crystal & symmetry & system & theory & N(E) within ~0.4 eV of E$_F$ [states/eV per atom] \\
\hline
Au$_5$Ag$_3$In$_6$Sn$_2$ & Pmm2, #25 & Vac$_{In}^{×}$ (site 2 of 4), simulation box of 32 atoms & HSE06 & 0.300 \\